{"compound": "hexagonal lanthanum(III) oxide", "system": "Znᵢ", "method": "r2SCAN", "QTAIM charge of the Zn atom with the defect in the -1 charge state [e]": -0.19}